First-principles data

ordered Mg0.6Hg0.4Se [I-4m2], (100) facet, film thickness 8.5 Å
functional: r2SCAN
ionisation energy: 5.78 eV

FePt2 [I4/mmm], (001) facet, film thickness 5.7 Å
functional: r2SCAN
work function Φ: 5.11 eV

NbCoAl [Amm2], neutral missing Nb atom (next to 7 Al, 5 Co and 4 Nb), vs. pure elements, 36 atoms/cell
functional: HSE06
remark: doubtful: it includes the strain energy of another functional's geometry
ΔEf: 3.36 eV

ordered Mg0.75Zn0.25O [C2/m]
functional: HSE06
computed max. energy gap near EF: 4.186 eV
computed occupied-unoccupied gap: 4.186 eV

hcp Au [P63/mmc], (11-20) facet, film thickness 5.7 Å
functional: EAM (force field)
surface formation energy: 0.95 J m-2
measured: Au (Fm-3m): mean surface energy 1.41 J/m² (at melting point, in vacuum, zero creep)

SnPS3, sheet
functional: vdW-DF
electron affinity χ: 4.06 eV

Ba2Mg4Sn3Ge [P-4m2]
functional: optB88-vdW
density of states N(E) averaged over approximately EF ± 0.4 eV: 0.291 states/eV per atom

Nb4BSi [P4/mcc], (101) surface, 5.7 Å film
functional: PBEsol
surface formation energy: 2.89 J m-2

Cr3C2 [Cmcm], N substituting for C (6-fold site), 1 in 12
functional: PBEsol
density of states N(E) averaged over approximately EF ± 0.4 eV: 0.758 states/eV per atom

Mg3Bi2 [R-3c], (0001) facet, film thickness 11.5 Å
functional: MS-PBEl
computed energy band gap: 0.63 eV
measured: Mg3Bi2 (amorphous): optical gap 0.15 eV (film, possibly lowered by composition fluctuations, optical measurements)

TiN3Cl3 [P-1], S dopant on a Cl site (site 2 of 3), on 1 of 12 sublattice sites
functional: HSE06+D3(BJ)
computed max. energy gap near EF: 1.982 eV
computed occupied-unoccupied gap: 1.982 eV
net spin magnetic moment per cell: 1 μB
largest atomic spin magnetic moment: 0.608 μB

Ti5In3 [Cmmm], neutral missing In atom (next to 4 In and 8 Ti), 32-atom simulation cell
functional: r2SCAN
mean outward relaxation of the nearest neighbours around the defect: -0.028 angstrom
largest atomic shift in the host crystal: 0.088 angstrom

Y2Al3Si2 [C2/m], (100) facet, film thickness 5.0 Å
functional: r2SCAN
remark: doubtful
density of states N(E) averaged over approximately EF ± 0.2 eV: 0.402 states/eV per atom

cubic CaZrF6, (001) facet, film thickness 12.8 Å
functional: HSE03
computed direct gap Eg,dir: 8.575 eV

Cu10In5B5Se19Br [P1]
functional: HSE06
remark: doubtful: a hybrid seldom loses a moment, so this one has probably kept a false state from its start
computed max. energy gap near EF: 1.613 eV
computed occupied-unoccupied gap: 0.000 eV
largest atomic spin magnetic moment: 0.000 μB

TaAgS2 [P63/mmc], (10-10) facet, film thickness 11.4 Å
functional: r2SCAN
work function Φ: 4.31 eV

CsLaTe2 [R3m]
functional: BLYP
computed max. energy gap near EF: 1.858 eV
computed occupied-unoccupied gap: 1.858 eV

IrCu [C2/m], (100) surface, 10.7 Å film
functional: r²SCAN+SOC
surface formation energy: 1.91 J m-2

Al8C3N4 [R-3m]
functional: PBEsol
density of states N(E) averaged over approximately EF ± 0.4 eV: 0.095 states/eV per atom

Rb2LiCrBr6 [P-3m1], (10-10) facet, film thickness 6.3 Å
functional: PBEsol+SOC
net spin moment: 0.30 μ_B/atom

K2AgSb [Cmcm]
functional: PBEsol
computed max. energy gap near EF: 1.108 eV
computed occupied-unoccupied gap: 1.108 eV

Zr3GaO [Cmcm], neutral missing Ga atom, 30-atom simulation cell
functional: r2SCAN
mean outward relaxation of the nearest neighbours around the defect: -0.028 angstrom
largest atomic shift in the host crystal: 0.095 angstrom

NaCl-type USb, (001) facet, film thickness 9.1 Å
functional: LDA
surface formation energy: 0.99 J m-2

BSe, Al dopant on a B site in a sheet, on 1 of 32 sublattice sites
functional: r²SCAN+D3(BJ)-ATM
computed max. energy gap near EF: 2.864 eV
computed occupied-unoccupied gap: 2.864 eV